First-principles data

Rb₃NpPu₂S₆ (space group C2/m, no. 12) by r²SCAN+rVV10 shifted to the HSE06 gap -> optical birefringence at 589 nm 1.486